At the SevenNet-l3i5 (machine-learned potential) level, tetragonal Pb2SnTiO6 [P4/mmm] shows a lowest zone-center optical phonon frequency (negative if imaginary) of -203.0 cm⁻¹.
According to PET-OMat-S (machine-learned potential), orthorhombic In3AsSb2 [Imm2] (at a pressure of 1 GPa) has a lowest zone-center optical phonon frequency (negative if imaginary) of 38.72 cm⁻¹.
At the PW91 level, wurtzite gallium(III) antimonide [P63mc] shows a lowest zone-center optical phonon frequency (negative if imaginary) of 39.79 cm⁻¹.
At the GFN1-xTB (tight binding) level, rhombohedral AuAg5Cl6 [R3] shows a lowest zone-center optical phonon frequency (negative if imaginary) of 27.21 cm⁻¹.